DFT results

HSE gives Be4SO3 (space group Imma) (remark: doubtful: the cell and its end members may not have kept one structure) a mixing enthalpy with respect to P42/mnm BeO and P42/mnm BeS of 226.4 meV per atom.